Calculated properties

bond scission of adsorbed CH$_{2}$NH$_{2}$ that gives CH$_{2}$* and NH$_{2}$* on the Si-terminated (110) surface of Mo$_{3}$Si; harmonic transition-state theory on rev-vdW-DF2 (remark: this method missed its lab check on barriers); log₁₀ of the forward rate constant k$_{f}$ (s⁻¹) at 200 °C 1.5; log₁₀ of the forward rate constant k$_{f}$ (s⁻¹) at 300 °C 3.6; log₁₀ of the forward rate constant k$_{f}$ (s⁻¹) at 400 °C 5.1; base-10 logarithm of the per-site reverse rate constant in s⁻¹ at 300 °C and unit coverages 0.9
SiHCH₂CHCH₂* → SiCH₂CHCH₂* + H* on Co/Si-terminated CoSi(100); harmonic transition-state theory on RPBE//rev-vdW-DF2; log₁₀ of the forward rate constant k$_{f}$ (s⁻¹) at 200 °C 10.5; log₁₀ of the forward rate constant k$_{f}$ (s⁻¹) at 300 °C 11.0; log₁₀ of the forward rate constant k$_{f}$ (s⁻¹) at 400 °C 11.4; base-10 logarithm of the per-site reverse rate constant in s⁻¹ at 300 °C and unit coverages 12.8
HF* → F* + H* on the Si-terminated (011) facet of RhSi (MnP structure type, axes b < a < c); harmonic transition-state theory on optB88-vdW//rev-vdW-DF2 (remark: the same calculation in rev-vdW-DF2 missed its lab check on barriers); log₁₀ of the forward rate constant k$_{f}$ (s⁻¹) at 200 °C 10.5; log₁₀ of the forward rate constant k$_{f}$ (s⁻¹) at 300 °C 10.7; log₁₀ of the forward rate constant k$_{f}$ (s⁻¹) at 400 °C 10.8; base-10 logarithm of the per-site reverse rate constant in s⁻¹ at 300 °C and unit coverages -2.8; log₁₀ of the surface reaction probability per collision from the gas phase at 300 °C -0.6
elementary step RuCl(CO)* + * → Ru(CO)* + Cl* on Ru(0001); harmonic transition-state theory on RPBE//rev-vdW-DF2; log₁₀ of the forward rate constant k$_{f}$ (s⁻¹) at 200 °C 8.2; log₁₀ of the forward rate constant k$_{f}$ (s⁻¹) at 300 °C 8.9; log₁₀ of the forward rate constant k$_{f}$ (s⁻¹) at 400 °C 9.4; base-10 logarithm of the per-site reverse rate constant in s⁻¹ at 300 °C and unit coverages 10.8
the reaction SiF2I* → SiF2* + I* on Si/Ti-terminated C54-TiSi2(131) (axes a < b < c); harmonic transition-state theory on rev-vdW-DF2 (remark: this method missed its lab check on barriers); log₁₀ of the forward rate constant k$_{f}$ (s⁻¹) at 200 °C 12.3; log₁₀ of the forward rate constant k$_{f}$ (s⁻¹) at 300 °C 12.4; log₁₀ of the forward rate constant k$_{f}$ (s⁻¹) at 400 °C 12.4; base-10 logarithm of the per-site reverse rate constant in s⁻¹ at 300 °C and unit coverages 8.6
Rh(CO)$_{2}$* → Rh(CO)* + CO* on Rh(211); harmonic transition-state theory on optB88-vdW//rev-vdW-DF2 (remark: the same calculation in rev-vdW-DF2 missed its lab check on barriers); log₁₀ of the forward rate constant k$_{f}$ (s⁻¹) at 200 °C 10.5; log₁₀ of the forward rate constant k$_{f}$ (s⁻¹) at 300 °C 10.9; log₁₀ of the forward rate constant k$_{f}$ (s⁻¹) at 400 °C 11.1; base-10 logarithm of the per-site reverse rate constant in s⁻¹ at 300 °C and unit coverages 9.6
CH$_{2}$CHCHCHCHCHCC* → CHCHCHCC* + CH$_{2}$CHCH* on Cu(111); harmonic transition-state theory on rev-vdW-DF2 (remark: this method missed its lab check on barriers); log₁₀ of the forward rate constant k$_{f}$ (s⁻¹) at 200 °C -4.5; log₁₀ of the forward rate constant k$_{f}$ (s⁻¹) at 300 °C -1.5; log₁₀ of the forward rate constant k$_{f}$ (s⁻¹) at 400 °C 0.5; base-10 logarithm of the per-site reverse rate constant in s⁻¹ at 300 °C and unit coverages 10.0
dissociation of CHNH$_{2}$* into CNH$_{2}$* and H* on N-terminated ε-TaN(10$\bar{1}$1); harmonic transition-state theory on optB88-vdW//rev-vdW-DF2 (remark: the same calculation in rev-vdW-DF2 missed its lab check on barriers); log₁₀ of the forward rate constant k$_{f}$ (s⁻¹) at 200 °C 4.0; log₁₀ of the forward rate constant k$_{f}$ (s⁻¹) at 300 °C 5.6; log₁₀ of the forward rate constant k$_{f}$ (s⁻¹) at 400 °C 6.7; base-10 logarithm of the per-site reverse rate constant in s⁻¹ at 300 °C and unit coverages 2.1
reaction Mo((CH3)3CN)2(N(CH3)2)2* → Mo((CH3)3CN)2(N(CH3)2)* + N(CH3)2* on Mo(110) precovered with 24.0 B per nm², slab cell with a surface area of 1.75 nm²; harmonic transition-state theory on RPBE//rev-vdW-DF2 (remark: the search may have missed a lower arrangement of the layer; may be too fast, as any rise to the separated fragments isn't counted); log₁₀ of the forward rate constant k$_{f}$ (s⁻¹) at 200 °C 11.7; log₁₀ of the forward rate constant k$_{f}$ (s⁻¹) at 300 °C 12.0; log₁₀ of the forward rate constant k$_{f}$ (s⁻¹) at 400 °C 12.1; log₁₀ of the surface reaction probability per collision from the gas phase at 300 °C -4.0
cyclo[C(CHCH$_{2}$)CHCHCHCH](ads) → cyclo[C(CCH$_{2}$)CHCHCHCH](ads) + H(ads) on the mixed Ru/Si-terminated (110) surface of CsCl-structured RuSi; harmonic transition-state theory on optB88-vdW//rev-vdW-DF2 (remark: the same calculation in rev-vdW-DF2 missed its lab check on barriers; the barrier may be too low, as DFT didn't follow the whole path); log₁₀ of the forward rate constant k$_{f}$ (s⁻¹) at 200 °C -0.6; log₁₀ of the forward rate constant k$_{f}$ (s⁻¹) at 300 °C 1.8; log₁₀ of the forward rate constant k$_{f}$ (s⁻¹) at 400 °C 3.6; base-10 logarithm of the per-site reverse rate constant in s⁻¹ at 300 °C and unit coverages 6.1
elementary step SiCl$_{2}$(CH$_{3}$)$_{2}$* + * → SiCl(CH$_{3}$)$_{2}$* + Cl* on W(110); harmonic transition-state theory on RPBE//rev-vdW-DF2 (remark: the reactant is unbound in this method, so this means little); log₁₀ of the forward rate constant k$_{f}$ (s⁻¹) at 200 °C 5.6; log₁₀ of the forward rate constant k$_{f}$ (s⁻¹) at 300 °C 6.8; log₁₀ of the forward rate constant k$_{f}$ (s⁻¹) at 400 °C 7.6
reaction NbCl$_{2}$* + H* → NbCl* + HCl* on Si-terminated NbSi$_{2}$(10$\bar{1}$2); harmonic transition-state theory on RPBE//rev-vdW-DF2 (remark: the surface itself rearranges); log10 of the forward reaction rate per site in s⁻¹ at unit coverages and 200 °C 4.4; log10 of the forward reaction rate per site in s⁻¹ at unit coverages and 300 °C 6.1; log10 of the forward reaction rate per site in s⁻¹ at unit coverages and 400 °C 7.4
splitting of W(CH$_{3}$)$_{5}$* into W(CH$_{3}$)$_{4}$* and CH$_{3}$* on the tetragonal WSi$_{2}$(112) surface with silicon as the outermost layer; harmonic transition-state theory on optB88-vdW//rev-vdW-DF2 (remark: the same calculation in rev-vdW-DF2 missed its lab check on barriers; further bonds break past the saddle); log₁₀ of the forward rate constant k$_{f}$ (s⁻¹) at 200 °C 13.0; log₁₀ of the forward rate constant k$_{f}$ (s⁻¹) at 300 °C 13.1; log₁₀ of the forward rate constant k$_{f}$ (s⁻¹) at 400 °C 13.1; base-10 logarithm of the per-site reverse rate constant in s⁻¹ at 300 °C and unit coverages -7.3
the reaction Ta(CH3)3Cl2* + H* → Ta(CH3)3Cl* + HCl* on Si-terminated TaSi2(10-12); harmonic transition-state theory on r²SCAN+rVV10//rev-vdW-DF2 (remark: the same calculation in rev-vdW-DF2 missed its lab check on barriers); log10 of the forward reaction rate per site in s⁻¹ at unit coverages and 200 °C -1.8; log10 of the forward reaction rate per site in s⁻¹ at unit coverages and 300 °C 0.9; log10 of the forward reaction rate per site in s⁻¹ at unit coverages and 400 °C 2.8; base-10 logarithm of the per-site reverse rate constant in s⁻¹ at 300 °C and unit coverages 9.4
reaction NiCp(NO)* → Ni(Cp)* + NO* on Ni/Si-terminated NiSi(010) (axes b < a < c); harmonic transition-state theory on optB88-vdW//rev-vdW-DF2 (remark: the same calculation in rev-vdW-DF2 missed its lab check on barriers); log₁₀ of the forward rate constant k$_{f}$ (s⁻¹) at 200 °C 10.0; log₁₀ of the forward rate constant k$_{f}$ (s⁻¹) at 300 °C 10.5; log₁₀ of the forward rate constant k$_{f}$ (s⁻¹) at 400 °C 10.9; base-10 logarithm of the per-site reverse rate constant in s⁻¹ at 300 °C and unit coverages 6.2; log₁₀ of the surface reaction probability per collision from the gas phase at 300 °C 0.0
reaction Al(CH3CH(CH2)CH3)3* → Al(CH3CH(CH2)CH3)2* + CH3CH(CH2)CH3* on Al-terminated θ-CuAl2(001) precovered with 15.9 Al per nm², slab cell with a surface area of 1.83 nm²; harmonic transition-state theory on optB88-vdW//rev-vdW-DF2 (remark: the same calculation in rev-vdW-DF2 missed its lab check on clean surfaces' barriers; the surface itself rearranges; a bond is so stretched that an adsorbate may be little more than its pieces; an adsorbed state may be short-lived; no saddle was found on the path; may be too fast, as any rise to the separated fragments isn't counted); log₁₀ of the forward rate constant k$_{f}$ (s⁻¹) at 200 °C 13.0; log₁₀ of the forward rate constant k$_{f}$ (s⁻¹) at 300 °C 13.1; log₁₀ of the forward rate constant k$_{f}$ (s⁻¹) at 400 °C 13.1
dissociation of adsorbed Mo(C$_{6}$H$_{6}$) into adsorbed Mo and adsorbed C$_{6}$H$_{6}$ on the Si-terminated (112) surface of tetragonal MoSi$_{2}$; harmonic transition-state theory on RPBE//rev-vdW-DF2 (remark: only an estimate, as no saddle converged); log₁₀ of the forward rate constant k$_{f}$ (s⁻¹) at 200 °C -4.5; log₁₀ of the forward rate constant k$_{f}$ (s⁻¹) at 300 °C -1.4; log₁₀ of the forward rate constant k$_{f}$ (s⁻¹) at 400 °C 0.8; base-10 logarithm of the per-site reverse rate constant in s⁻¹ at 300 °C and unit coverages 13.1
CH$_{3}$CH* → CH$_{3}$* + CH* on Ni(111); harmonic transition-state theory on optB88-vdW//rev-vdW-DF2 (remark: the same calculation in rev-vdW-DF2 missed its lab check on barriers); log₁₀ of the forward rate constant k$_{f}$ (s⁻¹) at 200 °C 3.1; log₁₀ of the forward rate constant k$_{f}$ (s⁻¹) at 300 °C 4.8; log₁₀ of the forward rate constant k$_{f}$ (s⁻¹) at 400 °C 6.0; base-10 logarithm of the per-site reverse rate constant in s⁻¹ at 300 °C and unit coverages 4.2
reaction cyclo[CH(SiI)CHCHCHCH]* → (Cp)* + SiI* on Sc/Si-terminated ScSi(010) (axes c < a < b); harmonic transition-state theory on RPBE//rev-vdW-DF2 (remark: the path may rise further; a lower path, on which other bonds change too, may exist; the barrier may be far too high, as the path may not begin at the reactant's lowest pose; only an estimate, as no saddle converged); log₁₀ of the forward rate constant k$_{f}$ (s⁻¹) at 200 °C -2.5; log₁₀ of the forward rate constant k$_{f}$ (s⁻¹) at 300 °C 0.0; log₁₀ of the forward rate constant k$_{f}$ (s⁻¹) at 400 °C 1.7
the reaction Mo(NH)Br* → MoBr* + NH* on Mo/N-terminated β-Mo2N(001); harmonic transition-state theory on RPBE//rev-vdW-DF2 (remark: the surface itself rearranges; a much lower path may exist); log₁₀ of the forward rate constant k$_{f}$ (s⁻¹) at 200 °C -1.0; log₁₀ of the forward rate constant k$_{f}$ (s⁻¹) at 300 °C 1.4; log₁₀ of the forward rate constant k$_{f}$ (s⁻¹) at 400 °C 3.1; base-10 logarithm of the per-site reverse rate constant in s⁻¹ at 300 °C and unit coverages 5.2
CCO(a) → CO(a) + C(a) on the iridium (111) surface; harmonic transition-state theory on optB88-vdW//rev-vdW-DF2 (remark: the same calculation in rev-vdW-DF2 missed its lab check on barriers); log₁₀ of the forward rate constant k$_{f}$ (s⁻¹) at 200 °C 7.2; log₁₀ of the forward rate constant k$_{f}$ (s⁻¹) at 300 °C 8.1; log₁₀ of the forward rate constant k$_{f}$ (s⁻¹) at 400 °C 8.8; base-10 logarithm of the per-site reverse rate constant in s⁻¹ at 300 °C and unit coverages 1.7
Al(CH$_{3}$)$_{2}$ClF* + TiF$_{3}$* -> Ti(CH$_{3}$)F$_{3}$* + Al(CH$_{3}$)ClF* on γ-TiAl(110) with Al termination; harmonic transition-state theory on RPBE//rev-vdW-DF2 (remark: may include the slab's own magnetism; the saddle is only one stage's, and another may be higher; the barrier may be too low, as DFT didn't follow the whole path; DFT didn't follow the whole path); log10 of the forward reaction rate per site in s⁻¹ at unit coverages and 200 °C 2.0; log10 of the forward reaction rate per site in s⁻¹ at unit coverages and 300 °C 3.7; log10 of the forward reaction rate per site in s⁻¹ at unit coverages and 400 °C 4.9
reaction Co(tmeda)Cl2* → Co(CH3N(CH2)CH2CH2N(CH3)CH3)Cl2* + H* on Si-terminated CoSi2(111), tmeda: tetramethylethylenediamine; harmonic transition-state theory on rev-vdW-DF2 (remark: this method missed its lab check on barriers); log₁₀ of the forward rate constant k$_{f}$ (s⁻¹) at 200 °C 3.9; log₁₀ of the forward rate constant k$_{f}$ (s⁻¹) at 300 °C 5.4; log₁₀ of the forward rate constant k$_{f}$ (s⁻¹) at 400 °C 6.5; base-10 logarithm of the per-site reverse rate constant in s⁻¹ at 300 °C and unit coverages 3.2; log₁₀ of the surface reaction probability per collision from the gas phase at 300 °C 0.0
dissociation of Al(N(CH$_{3}$)$_{2}$)F$_{2}$* into AlF$_{2}$* and N(CH$_{3}$)$_{2}$* on Al-terminated RuAl(100); harmonic transition-state theory on r²SCAN+rVV10//rev-vdW-DF2 (remark: the same calculation in rev-vdW-DF2 missed its lab check on barriers); log₁₀ of the forward rate constant k$_{f}$ (s⁻¹) at 200 °C -2.6; log₁₀ of the forward rate constant k$_{f}$ (s⁻¹) at 300 °C 0.2; log₁₀ of the forward rate constant k$_{f}$ (s⁻¹) at 400 °C 2.2; base-10 logarithm of the per-site reverse rate constant in s⁻¹ at 300 °C and unit coverages 12.0; log₁₀ of the surface reaction probability per collision from the gas phase at 300 °C 0.0
Ir(CO)$_{3}$* → Ir(CO)$_{2}$* + CO* reaction on silicon-terminated IrSi(011) (axes b < a < c); harmonic transition-state theory on optB88-vdW//rev-vdW-DF2 (remark: the same calculation in rev-vdW-DF2 missed its lab check on barriers); log₁₀ of the forward rate constant k$_{f}$ (s⁻¹) at 200 °C 8.3; log₁₀ of the forward rate constant k$_{f}$ (s⁻¹) at 300 °C 9.2; log₁₀ of the forward rate constant k$_{f}$ (s⁻¹) at 400 °C 9.8; base-10 logarithm of the per-site reverse rate constant in s⁻¹ at 300 °C and unit coverages 3.5
the reaction Ti(N(CH3)2)(NH2)(Cp)* → Ti(NH2)(Cp)* + N(CH3)2* on N/Ti-terminated TiN(100); harmonic transition-state theory on RPBE//rev-vdW-DF2; log₁₀ of the forward rate constant k$_{f}$ (s⁻¹) at 200 °C -1.4; log₁₀ of the forward rate constant k$_{f}$ (s⁻¹) at 300 °C 1.1; log₁₀ of the forward rate constant k$_{f}$ (s⁻¹) at 400 °C 2.9; base-10 logarithm of the per-site reverse rate constant in s⁻¹ at 300 °C and unit coverages 4.3
the reaction CCHCHCHC* → CCHCCHC* + H* on Co(0001); harmonic transition-state theory on r²SCAN+rVV10//rev-vdW-DF2 (remark: the same calculation in rev-vdW-DF2 missed its lab check on barriers; its magnetic state may differ from rev-vdW-DF2's); log₁₀ of the forward rate constant k$_{f}$ (s⁻¹) at 200 °C 0.4; log₁₀ of the forward rate constant k$_{f}$ (s⁻¹) at 300 °C 2.6; log₁₀ of the forward rate constant k$_{f}$ (s⁻¹) at 400 °C 4.1; base-10 logarithm of the per-site reverse rate constant in s⁻¹ at 300 °C and unit coverages 8.2
reaction CoCp2* + H* → Co(Cp)* + CpH* on Al/Co-terminated CoAl(110); harmonic transition-state theory on optB88-vdW//rev-vdW-DF2 (remark: the same calculation in rev-vdW-DF2 missed its lab check on barriers; the program warned about an electronic state; the path may rise further; a lower path, on which other bonds change too, may exist; only an estimate, as no saddle converged); log10 of the forward reaction rate per site in s⁻¹ at unit coverages and 200 °C -2.5; log10 of the forward reaction rate per site in s⁻¹ at unit coverages and 300 °C 0.2; log10 of the forward reaction rate per site in s⁻¹ at unit coverages and 400 °C 2.1